Simulation summary

Within r²SCAN, the (100) facet of monoclinic Zr8ON2 (space group C2/m) (terminated by Zr over Zr3N) is found to have a tensile surface stress averaged over directions of 2.1 N/m.
Within r²SCAN, the (100) facet of monoclinic Ca2Hf3O8 (space group C2/m) (terminated by Ca over 4 O) is found to have a tensile surface stress averaged over directions of -1.4 N/m.
The (001) facet of tetragonal LaRu2As2 (space group I4/mmm) (terminated by half a layer of La over As) was studied in r²SCAN, where its tensile surface stress averaged over directions equals 0.7 N/m.
The (100) surface of B19 TiPd (space group Pmma) (ending in TiPd over TiPd) was studied in r²SCAN, where its tensile surface stress averaged over directions equals 1.4 N/m.
Within r²SCAN, the (001) surface of Ti4TaN4 (space group I4/m) (ending in Ti4TaN4 over Ti4TaN4) is found to have a tensile surface stress averaged over directions of 3.2 N/m.
The (100) facet of tetragonal LaRhSi3 (space group I4mm) (terminated by LaRhSi3 over LaRhSi3) was studied in r²SCAN, where its tensile surface stress averaged over directions equals 2.2 N/m.
The (010) surface of Cs3HgCl5 (space group Pnma) (ending in Cs over Cl) was studied in r²SCAN+rVV10, where its tensile surface stress averaged over directions equals -0.1 N/m.
The (010) facet of orthorhombic RbAgUS3 (space group Cmcm) (terminated by Rb over 2 S) was studied in r²SCAN+rVV10, where its tensile surface stress averaged over directions equals 0.2 N/m.
The (0001) facet of hexagonal EuIn2P2 (space group P63/mmc) (terminated by In over P) was studied in r²SCAN+rVV10, where its tensile surface stress averaged over directions equals -0.1 N/m.
The (110) facet of cubic Ti6Ga2O (space group Fm-3m) (terminated by 2 Ti over Ti2Ga2O) was studied in r²SCAN, where its tensile surface stress averaged over directions equals 1.0 N/m.
The (110) facet of B2 LaCd (terminated by LaCd over LaCd) was studied in r²SCAN, where its tensile surface stress averaged over directions equals 0.8 N/m.
Within r²SCAN, the (110) surface of NpH2 (space group Fm-3m) (ending in NpH2 over NpH2) is found to have a tensile surface stress averaged over directions of 0.2 N/m.